Calculated properties

## Hf6O in R-3
DFT-r2SCAN results
density of states at the Fermi level with spin-orbit coupling: 0.28 per eV per atom
E_coh (SOC): 6.43 eV/atom